First-principles data

Compound & Symmetry & Method & Remark & Excess enthalpy over a mechanical mixture of I-4m2 TiTaO4 and I-4m2 TiNbO4 [meV/atom] \\
\hline
Ti2TaNbO8 & C222 & GGA-PBEsol & doubtful: it includes the strain energy of another functional's geometry & -1.993 \\